{"formula": "zinc-blende GaP", "sg": "F-43m", "case": "Hf on Ga's site, charge 0, spin 1/2, about D2 symmetry, nucleus: Ga with 4 P at 2.35 to 2.36 Å, 3.9 Å from the atom with the most spin, mean of 4 alike, the lower in isotropic coupling's size of 2 such", "xc": "HSE06", "remark": "the isotropic part lacks core polarization", "gallium-69 contact hyperfine constant [MHz]": 22.3, "Ga-69 dipolar hyperfine constant A_dip (A∥ = A_iso + 2A_dip) [MHz]": 0.40}
{"formula": "wurtzite gallium mononitride", "case": "Ga monovacancy complexed with substitutional Mn on the Ga site, charge +2, spin 5/2, about Cs symmetry, nucleus: Ga with 4 N at 1.93 to 1.94 Å, 5.57 Å from the atom with the most spin, mean of 2 alike", "xc": "DD-PBE0 on HSE06 geometries", "remark": "a state with opposed spins is lower; the ground state is unsure; the isotropic part lacks core polarization", "gallium-69 contact hyperfine constant [MHz]": -20.5, "Ga-69 dipolar hyperfine constant A_dip (A∥ = A_iso + 2A_dip) [MHz]": -0.28}
{"formula": "cubic gallium monoarsenide", "case": "substitutional Sn on the Ga site complexed with As on the Ga site, charge 0, spin 1/2, about Cs symmetry, nucleus: Ga with 4 As at 2.45 to 2.46 Å, 8.1 Å from the atom with the most spin, mean of 2 alike", "xc": "r2SCAN on HSE06 geometries", "remark": "the isotropic part lacks core polarization; in a test radical the isotropic part was over 25% off the all-electron value", "gallium-69 contact hyperfine constant [MHz]": 47.7, "Ga-69 dipolar hyperfine constant A_dip (A∥ = A_iso + 2A_dip) [MHz]": 0.89}
{"formula": "zinc blende Si₀.₅Ge₀.₅", "case": "H in an interstitial position complexed with substitutional Ga on the Si site, an ordered alloy, charge -1, spin 1/2, about Cs symmetry, nucleus: Ga with 4 Ge at 2.40 to 2.41 Å, part of the defect, 4.36 Å from the atom with the most spin", "xc": "HSE06", "remark": "this charge is never the stable one; probably depends on the cell's size; the isotropic part lacks core polarization", "gallium-69 contact hyperfine constant [MHz]": -5.63, "Ga-69 dipolar hyperfine constant A_dip (A∥ = A_iso + 2A_dip) [MHz]": -0.54}
{"formula": "indium gallium zinc oxide", "sg": "P2/m", "case": "substitutional W on the In site, Ga and Zn ordered in rows, charge +2, spin 1/2, on the In site with 6 O at a mean 2.19 Å, about Ci symmetry, nucleus: Ga with 5 O at 1.86 to 2.11 Å, 3.64 Å from the atom with the most spin, mean of 2 alike", "xc": "HSE06", "remark": "sensitive to the k-mesh; the isotropic part lacks core polarization", "gallium-69 contact hyperfine constant [MHz]": 28.7, "Ga-69 dipolar hyperfine constant A_dip (A∥ = A_iso + 2A_dip) [MHz]": 1.43}
{"formula": "beta-Ga2O3", "sg": "C2/m", "case": "Zn on Ga's site next to Zr on Ga's site, charge +1, spin 1/2, on the Ga site with 4 O at a mean 1.84 Å and the Ga site with 6 O at a mean 2.00 Å, about C1 symmetry, nucleus: Ga with 4 O at 1.81 to 1.90 Å, 1.9 Å from the atom with the most spin", "xc": "HSE06", "remark": "the isotropic part lacks core polarization", "gallium-69 contact hyperfine constant [MHz]": -61.4, "Ga-69 dipolar hyperfine constant A_dip (A∥ = A_iso + 2A_dip) [MHz]": -0.92}